compound & system & theory & remark & minimum segregation energy over all sites, relative to the most stable bulk Al site (negative if bound) [eV] \\
\hline
Cu at the Σ7 (321)[-111] symmetric tilt grain boundary in fcc Al & 0.84 solute atoms per nm² & DFT-PBEsol & the same calculation in r2SCAN missed its lab check & -0.43 \\